Computed values

ThNi intermetallic in Cmcm, orthorhombic; r2SCAN; average energy of a set of vacancies: 1.60 eV
Zr3Ni intermetallic in I-42m, tetragonal; r2SCAN; average energy of a set of vacancies: 1.45 eV
Y2Ru3Ge5 (yttrium ruthenium germanide) in P4/mnc, tetragonal; r2SCAN; average energy of a set of vacancies: 1.32 eV
ScNb4Ge3 (scandium niobium germanide) in I4/mcm, tetragonal; r2SCAN; average energy of a set of vacancies: 1.49 eV
HoBeSi (holmium beryllium silicide) in P6_3/mmc, hexagonal; r2SCAN; average energy of a set of vacancies: 2.66 eV
Li2RhZn intermetallic in F-43m, cubic; r2SCAN; average energy of a set of vacancies: 0.99 eV
Ba4Zn3Al4Si16 in P-43n; r2SCAN; average energy of a set of vacancies: 2.00 eV
YRu2Si2 (yttrium ruthenium silicide) in I4/mmm, tetragonal; r2SCAN; average energy of a set of vacancies: 3.09 eV
Ti2NiCu3Al2 intermetallic in Pn-3m, cubic; r2SCAN; average energy of a set of vacancies: 1.07 eV
B2 HfCo in Pm-3m, cubic; r2SCAN; average energy of a set of vacancies: 2.25 eV
LiSc4Zn3 intermetallic in I4/mmm, tetragonal; r2SCAN; average energy of a set of vacancies: 1.09 eV
Fe5CoGe6 (iron cobalt germanide) in P2/m, monoclinic; r2SCAN; average energy of a set of vacancies: 1.15 eV
NbMnCo2 intermetallic in Imm2, orthorhombic; r2SCAN; average energy of a set of vacancies: 1.62 eV
BaPtSi (barium platinum silicide) in P2_13, cubic; r2SCAN; average energy of a set of vacancies: 2.20 eV
ε-Cu3Sn in Cmcm, orthorhombic; r2SCAN; average energy of a set of vacancies: 0.42 eV
TiRu3 intermetallic in Pm-3m, cubic; r2SCAN; average energy of a set of vacancies: 2.23 eV